| Crystal | Symmetry | Method | Remark | net spin moment [Bohr magnetons per atom] |
|---|---|---|---|---|
| V₄KO₁₀ | Cmcm | BEEF-vdW | in its own antiferromagnetic order | 0.00 |